* Ba$_4$Sr$_2$Mg$_2$MnTiMo$_2$O$_{18}$ in No. 71: r2SCAN+U cell volume per atom 12.7 Å³/atom
* NaLiTa4Te3 in Cmcm: r2SCAN meta-GGA cell volume per atom 23.3 Å³/atom
* MgZn$_8$P$_2$Se$_6$ in No. 44: a fit to the RPA's screening (on r2SCAN's bands) inverse screening radius 1.22 Å⁻¹
* Pb4PtIr3O14 in C2/m, (011) surface: r2SCAN meta-GGA surface energy γ 1.09 J/m²
* ordered GaSe$_{0.5}$S$_{0.5}$ in No. 186: HSEsol net magnetic moment μ 0.00 μ_B/atom
* V4Mo3Tc in Pmmm, (102) surface: r2SCAN meta-GGA surface energy γ 2.87 J/m²
* LiLaNi in No. 62: GGA-PBEsol K$_0$ 47 GPa
* SrLa2Al3O9 in P4/mmm: r2SCAN meta-GGA (remark: the magnetic order is undecided) maximum local magnetic moment 0.19 Bohr magnetons, μ$_{0M}$ 0.07 T, absolute spin polarisation at the Fermi level 73 %, energy of the lowest non-ferromagnetic order relative to the ferromagnetic state 0.0 meV per magnetic atom
* Ba$_4$Ti$_2$Nb$_4$O$_{13}$(001) surface in No. 139: r2SCAN meta-GGA vacuum work function 1.03 eV
* Pb2Al6SnSi6O24 in P3: HSE06 hybrid DFT calculated energy gap 5.47 eV
* PbLu2S4 in Pnma: r2SCAN+rVV10 calculated energy gap 2.43 eV
* Cs$_2$Rb$_3$Na$_2$Ag$_8$V$_5$O$_{20}$ in No. 23: r2SCAN+rVV10 CBM effective mass 1.42 m_e
* Ca$_2$Sc$_2$O$_5$ in No. 55: r2SCAN meta-GGA enthalpy of formation -3.56 eV atom⁻¹
* LaPd$_6$ThS$_8$ in No. 200: GGA-PBEsol elastic shear modulus 35 GPa, Young's modulus (Y) 95 GPa
* RbGd$_2$H$_2$O$_2$ in No. 194: r2SCAN meta-GGA cell volume per atom 15.3 Å³/atom
* Ta$_{11}$SeS$_4$ in No. 12, NM calculation: r2SCAN+rVV10 theoretical density 13.23 g/cc, energy of cohesion 7.24 eV atom⁻¹, density of states at the Fermi level 0.424 per eV per atom
* LiAlGe in No. 216, elements: metals: r2SCAN meta-GGA lowest E$_f$ (antisite pair) 1.51 eV
* SrLaAlTiO$_6$ in No. 82: r2SCAN meta-GGA enthalpy of formation -3.53 eV atom⁻¹
* Mn3(AsO4)2 in P4332, (100) surface: r2SCAN+U ionization energy 4.98 eV
* thallium(I) trithiocarbonate(100) surface in No. 63: r2SCAN+rVV10 surface energy γ 0.26 J/m²
* MoZn4In8Sn3Sb15Te in Pm, (011) surface: r2SCAN+rVV10 surface energy γ 0.60 J/m²
* LaAlSi in I41md: r2SCAN meta-GGA theoretical density 4.68 g/cc, formation energy ΔE$_{cp}$ relative to the most competing phases -56 meV per atom, energy of cohesion 4.81 eV atom⁻¹, density of states at the Fermi level 0.11 per eV per atom
* Ba$_{24}$HgHf$_5$O$_{36}$ in No. 2: r2SCAN0 formation energy ΔE$_{cp}$ relative to the most competing phases 79 meV per atom
* Cu2SnSeS2 in Cmc21: r2SCAN+rVV10 cell volume per atom 20.7 Å³/atom
* NaTa$_7$Nb$_2$C$_9$ in No. 1: r2SCAN meta-GGA enthalpy of formation -0.54 eV atom⁻¹
* HfZrCN in No. 160, dilute Cu impurity: r2SCAN meta-GGA enthalpy of solution of Cu 2.11 eV, heat of solution of copper at its solubility limit 2.11 eV, Cu impurity relaxation volume Ω$_{rel}$ -0.5 Å³, heat of solution at saturation minus that from the element 0.00 eV
* LaCuGeO(102) surface in No. 129: r2SCAN meta-GGA (remark: on (102), nearest to O) kinetic barrier to dissociative adsorption of NH$_3$ gas with the r2SCAN meta-GGA 0.13 eV, r2SCAN E$_{act}$ for NH$_3$_ads dissociation 0.91 eV, transition-state energy E$_{TS}$ for dissociative adsorption of NH$_3$ (r²SCAN) 0.13 eV
* Ta$_2$PdAl$_3$ in No. 194: r2SCAN meta-GGA theoretical density 9.90 g/cc, formation energy ΔE$_{cp}$ relative to the most competing phases -49 meV per atom, energy of cohesion 5.69 eV atom⁻¹, density of states at the Fermi level 0.29 per eV per atom
* LaCoSn$_2$(110) surface in No. 63: r2SCAN meta-GGA r2SCAN-calculated energy of nondissociative adsorption of NH$_3$ -0.84 eV
* Hf$_3$AlC$_2$ in No. 166: r2SCAN meta-GGA theoretical density 10.65 g/cc, formation energy ΔE$_{cp}$ relative to the most competing phases 13 meV per atom, energy of cohesion 7.20 eV atom⁻¹, density of states at the Fermi level 0.21 per eV per atom [experiment: Hf3AlC2 (P63/mmc): density = 10.65 g/cm³ (theoretical density from lattice parameters)]
* LiMg$_6$Ni in No. 139: r2SCAN meta-GGA net magnetic moment μ 0.00 μ_B/atom
* KGdO$_2$ in No. 166: HSE06 hybrid DFT calculated smallest direct gap 5.34 eV, calculated E$_g$ (with SOC) 5.26 eV